Computed values

Compound & Space group & Theory & Rigidity modulus [GPa] & Young's modulus E [GPa] \\
\hline
NbBa3NaO6 & R-3c, no. 167 & DFT-r2SCAN & 43 & 112 \\
Au2Ba2Ge & Cmcm, no. 63 & DFT-r2SCAN & 14 & 37 \\
Cu7KS4 & P1, no. 1 & DFT-r2SCAN & 21 & 56 \\
HfLaF7 & P2_1/c, no. 14 & DFT-r2SCAN & 24 & 59 \\